Task: estimate the r²SCAN result for the Σ13[-111](431) symmetrical tilt grain boundary in FCC iridium (remark: not checked against measurements).
Answer: work of separation 4.41 J/m2

Task: estimate the PBEsol result for the bcc Mo(110) / 7.5 C atoms per nm² / CsCl-type NiAl(110) junction (listed from the bottom up, matched at 9:6 surface cells, strained by up to 2.5%, each crystal's close-packed rows turned from the last one's by 16°) (remark: the same calculation in r2SCAN missed its lab check; an idealized interface).
Answer: W_sep,min 3.36 J/m2

Task: estimate the r²SCAN result for the Σ5 (110)/(7-10)[001] asymmetric tilt boundary in an fcc Rh bicrystal (remark: not checked against measurements).
Answer: work of separation 3.96 J/m2

Q: What does r²SCAN give for the body-centred cubic Mo(001) / O / body-centred cubic Mo(001) stack with O at 3.4 × 10¹⁴ cm⁻² (listed from the bottom up, close-packed rows parallel) (remark: this method missed its lab check; an idealized interface; it has moments that may be an artifact)?
A: The W_sep,min is 5.22 J/m2.

Q: What does PBEsol give for the Σ7 (21-30)[0001] symmetric tilt grain boundary in hcp Ru (remark: not checked against measurements)?
A: The work of separation is 5.75 J/m2.

Q: What does RPBE give for the Σ13 (431)[-111] symmetric tilt grain boundary in fluorite CoSi2 (remark: not checked against measurements; may include another fault beside the boundary; a lower structure may exist)?
A: The work of separation is 2.28 J/m2.

Task: estimate the RPBE result for the Σ53 (6-41)[11-2] symmetric tilt grain boundary in CsCl-type RuAl (remark: not checked against measurements).
Answer: work of separation 3.04 J/m2

Q: What does r²SCAN give for the Σ43 (335)[1-10] symmetric tilt grain boundary in fcc Al (remark: not checked against measurements)?
A: The work of separation is 1.56 J/m2.

Task: estimate the r²SCAN result for the Σ9 (7 7 10)/(-1 -1 14)[1-10] asymmetric tilt grain boundary in bcc W (remark: not checked against measurements).
Answer: work of separation 5.13 J/m2

Q: What does PBEsol give for the Σ9 (111)/(-1-15)[1-10] asymmetric tilt grain boundary in rock-salt TiC (remark: not checked against measurements)?
A: The work of separation is 4.16 J/m2.

Q: What does HSE06 give for the Σ19 (116)[1-10] symmetric tilt grain boundary in rock-salt MgO (remark: not checked against measurements)?
A: The work of separation is 1.03 J/m2.

Q: What does r²SCAN give for the asymmetric Σ3 (77-5)/(-1 -1 11) tilt boundary about [1-10] in rock-salt-structured TiN (remark: not checked against measurements)?
A: The work of separation is 2.57 J/m2.

Task: estimate the RPBE result for the (301)[010] symmetric tilt grain boundary in θ-CuAl2 (remark: not checked against measurements).
Answer: work of separation 1.86 J/m2

Task: estimate the PBEsol result for the (201) twin boundary in β-Ga2O3 (remark: not checked against measurements; may depend on the cell's size).
Answer: work of separation 1.67 J/m2

Q: What does r²SCAN give for the Σ13 (31-40)[0001] symmetric tilt grain boundary in hcp Zr (remark: not checked against measurements; r2SCAN puts another bulk phase lower; the work of separation may be too high; may not be converged; may depend on the cell's size; the boundary is a wide layer)?
A: The work of separation is 3.26 J/m2.

Q: What does PBEsol give for the Σ27 (115)[1-10] symmetric tilt grain boundary in CsCl-type RhAl (remark: not checked against measurements)?
A: The work of separation is 3.80 J/m2.

Q: What does r²SCAN give for a (21-34) twin in hexagonal close-packed osmium (remark: not checked against measurements)?
A: The work of separation is 5.66 J/m2.

Task: estimate the PBEsol result for the (312) twin boundary in C11b WSi2 (remark: not checked against measurements).
Answer: work of separation 3.18 J/m2

Task: estimate the PBEsol result for the (10-14)[1-210] symmetric tilt grain boundary in AlB2-type TiB2 (remark: not checked against measurements).
Answer: work of separation 5.67 J/m2

Task: estimate the RPBE result for the Σ5 (210)[001] symmetric tilt grain boundary in C11b MoSi2 (remark: not checked against measurements).
Answer: work of separation 2.86 J/m2

Task: estimate the r²SCAN result for the (211) twin boundary in rutile TiO2 (remark: not checked against measurements; may depend on the cell's size).
Answer: work of separation 1.71 J/m2

Task: estimate the RPBE result for the Pd3Si-terminated Fe2P-type Pd2Si(0001) / 2.8 O atoms per nm² / Pd3Si2-terminated Fe2P-type Pd2Si(0001) junction (listed from the bottom up, close-packed rows parallel, the two leads aligned) (remark: the same calculation in r2SCAN missed its lab check; an idealized interface; the parted faces rebuild; a lower structure may exist).
Answer: W_sep,min 1.73 J/m2

Q: What does PBEsol give for the Σ83 [1-10](119) symmetric tilt GB in FCC Cu (remark: not checked against measurements; the cut leaves faces that lie above the crystal's plain ones; may depend on the cell's size)?
A: The work of separation is 3.33 J/m2.

Q: What does PBEsol give for the boundary of a (40-43) twin in WC (structure type WC) (remark: not checked against measurements)?
A: The work of separation is 4.74 J/m2.

Task: estimate the r²SCAN result for the (22-47) TB in WC-type TaN (remark: not checked against measurements; a lower structure may exist).
Answer: work of separation 3.97 J/m2

Task: estimate the r²SCAN result for the Σ9 (771)/(-5-57)[1-10] asymmetric tilt grain boundary in diamond-cubic C (remark: not checked against measurements; a lower structure may exist).
Answer: work of separation 6.99 J/m2

Task: estimate the RPBE result for the Σ5 (001) twist grain boundary in rock-salt HfN (remark: not checked against measurements; the cut leaves faces that lie above the crystal's plain ones).
Answer: work of separation 1.03 J/m2

Task: estimate the r²SCAN result for the Σ99 (7 7 10)[1-10] symmetric tilt grain boundary in bcc Ta (remark: not checked against measurements; may depend on the cell's size).
Answer: work of separation 4.62 J/m2

Q: What does RPBE give for the (031) twin boundary in C54 TiSi2 (with a the shortest axis and c the longest) (remark: not checked against measurements)?
A: The work of separation is 2.84 J/m2.

Q: What does PBEsol give for the Σ3(11-1)/(-1-15)[1-10] asymmetric tilt GB in diamond cubic Ge (remark: not checked against measurements; may not be converged; may depend on the cell's size)?
A: The work of separation is 1.75 J/m2.

Q: What does RPBE give for the MnP-type NiSi(010)/12.3 N atoms per nm²/MnP-type NiSi(010) junction (listed from the bottom up, close-packed rows parallel) (remark: the same calculation in r2SCAN missed its lab check; an idealized interface; the parted faces rebuild; a lower structure may exist)?
A: The W_sep,min is 1.32 J/m2.

Q: What does RPBE give for the L12-Al3Sc(111)/N (8.1 nm⁻²)/L12-Al3Sc(111) stack (listed from the bottom up, close-packed rows parallel, the two leads aligned) (remark: the same calculation in r2SCAN missed its lab check; an idealized interface; the parted faces rebuild; a lower structure may exist)?
A: The W_sep,min is 1.91 J/m2.